Computed values

β-Ga2O3 (C2/m), Zr on Ga's site next to interstitial O, in its lowest form at each charge
functional: hybrid DFT (HSE06)
remark: not checked against measurements
transition level above the valence band top at a hydrostatic volume change of -1.5% (+1/-1): 2.456 eV
transition level above the valence band top at a hydrostatic volume change of +1.5% (+1/-1): 2.396 eV
transition level above the valence band top at -2% biaxial strain in the (001) plane (+1/-1): 2.507 eV
transition level above the valence band top at +2% biaxial strain in the (001) plane (+1/-1): 2.230 eV
transition level above the valence band top at -1% strain under uniaxial stress along [100] (+1/-1): 2.439 eV
transition level above the valence band top at +1% strain under uniaxial stress along [100] (+1/-1): 2.408 eV

B4 ZnO, substitutional N on the O site paired with substitutional Na on the Zn site, lowest-energy structure taken separately for each charge
functional: hybrid DFT (HSE06)
remark: its two charges lie on unlike sites or axes; not checked against measurements
transition level above the valence band top at a hydrostatic volume change of -1.5% (+2/-1): 1.003 eV
transition level above the valence band top at a hydrostatic volume change of +1.5% (+2/-1): 1.175 eV
transition level above the valence band top at -2% biaxial strain in the (001) plane (+2/-1): 0.972 eV
transition level above the valence band top at +2% biaxial strain in the (001) plane (+2/-1): 1.233 eV
transition level above the valence band top at -1% strain under uniaxial stress along [100] in the most favourable orientation (+2/-1): 1.061 eV
transition level above the valence band top at +1% strain under uniaxial stress along [100] in the most favourable orientation (+2/-1): 1.101 eV

4H-SiC, substitutional Sc on the Si site paired with interstitial C, lowest-energy structure taken separately for each charge
functional: hybrid DFT (HSE06)
remark: not checked against measurements
transition level above the valence band top at a hydrostatic volume change of -1.5% (0/-1): 2.040 eV
transition level above the valence band top at a hydrostatic volume change of +1.5% (0/-1): 2.035 eV
transition level above the valence band top at -2% biaxial strain in the (001) plane (0/-1): 1.832 eV
transition level above the valence band top at +2% biaxial strain in the (001) plane (0/-1): 2.039 eV
transition level above the valence band top at -1% strain under uniaxial stress along [100] in the most favourable orientation (0/-1): 1.950 eV
transition level above the valence band top at +1% strain under uniaxial stress along [100] in the most favourable orientation (0/-1): 2.024 eV

rutile SnO2 (P42/mnm), Al on Sn's site next to Al on Sn's site, in its lowest form at each charge
functional: hybrid DFT (HSE06)
remark: the pair may not be bound; the supercell may bias an open shell's anisotropy; not checked against measurements
transition level above the valence band top at a hydrostatic volume change of -1.5% (-1/-2): 1.546 eV
transition level above the valence band top at a hydrostatic volume change of +1.5% (-1/-2): 1.535 eV
transition level above the valence band top at -2% biaxial strain in the (001) plane (-1/-2): 1.553 eV
transition level above the valence band top at +2% biaxial strain in the (001) plane (-1/-2): 1.523 eV
transition level above the valence band top at -1% strain under uniaxial stress along [100] in the most favourable orientation (-1/-2): 1.546 eV
transition level above the valence band top at +1% strain under uniaxial stress along [100] in the most favourable orientation (-1/-2): 1.542 eV

2H-AlN, substitutional Ti on the Al site paired with substitutional Zr on the Al site, lowest-energy structure taken separately for each charge
functional: hybrid DFT (HSE06)
remark: not checked against measurements
transition level above the valence band top at a hydrostatic volume change of -1.5% (+1/0): 4.080 eV
transition level above the valence band top at a hydrostatic volume change of +1.5% (+1/0): 4.067 eV
transition level above the valence band top at -2% biaxial strain in the (001) plane (+1/0): 4.358 eV
transition level above the valence band top at +2% biaxial strain in the (001) plane (+1/0): 3.799 eV
transition level above the valence band top at -1% strain under uniaxial stress along [100] in the most favourable orientation (+1/0): 4.132 eV
transition level above the valence band top at +1% strain under uniaxial stress along [100] in the most favourable orientation (+1/0): 4.032 eV

ordered Hf0.5Zr0.5O2 (Pc, no. 7), substitutional Al on the Zr site paired with substitutional Ti on the Hf site, ordered alloy, ground-state structure in each charge state
functional: hybrid DFT (HSE06)
remark: the pair may not be bound; the supercell may bias an open shell's anisotropy; a doubtful electronic state; it may have changed its form; not checked against measurements
transition level above the valence band top at a hydrostatic volume change of -1.5% (-2/-3): 5.322 eV

alpha-quartz SiO2, substitutional Zr on the Si site paired with the Li interstitial, lowest-energy structure taken separately for each charge
functional: hybrid DFT (HSE06)
remark: the supercell may bias an open shell's anisotropy; not checked against measurements
transition level above the valence band top at a hydrostatic volume change of -1.5% (+1/0): 6.078 eV
transition level above the valence band top at a hydrostatic volume change of +1.5% (+1/0): 5.916 eV
transition level above the valence band top at -1% strain under uniaxial stress along [100] in the most favourable orientation (+1/0): 6.069 eV
transition level above the valence band top at +1% strain under uniaxial stress along [100] in the most favourable orientation (+1/0): 5.911 eV